Calculated properties

| crystal | symmetry | case | theory | electron affinity (EA) [eV] |
|---|---|---|---|---|
| cubic Ca1 Na1 P1(110) surface | F-43m, No. 216 | t_film = 14.2 Å | r²SCAN+D3(BJ) | 2.22 |